compound, symmetry, functional, result
potassium tantalum chloride (K2Ta3Cl9), "C2/m, #12", r2SCAN+rVV10, energy separation ΔE to the next valence band 1.02 eV
intermetallic Hg2Tl7, "P-3m1, #164", DFT-r2SCAN, width of the energy range where the principal components of Re ε differ in sign 0.00 eV; ⟨ε_2^inter⟩ (800–2500 nm) 55
intermetallic La2Ir5Zn5, "Pmmm, #47", DFT-r2SCAN, compression modulus 157 GPa
barium magnesium disilicate, "C2/c, #15", DFT-r2SCAN, energy separation ΔE to the next valence band 0.00 eV